Mg4MnCd3S4Te4 (space group Cm), +4.5% uniaxial strain along [010], other dimensions held | GGA-PBEsol (remark: doubtful) | hole effective mass m_h* harmonically averaged over directions: 0.480 mₑ
MoPO5 (space group C2/c), at 4 GPa | GGA-PBEsol (remark: doubtful: two programs disagree under PBEsol) | maximum site-projected spin moment: 0.819 Bohr magnetons
WNi4Al3 (space group I4/mmm), +2% uniaxial strain along [001] | GGA-PBEsol | calculated electronic band gap: 0.00 eV
Ga7As6Sb (space group R3m) | HSE | calculated minimum vertical band gap: 0.445 eV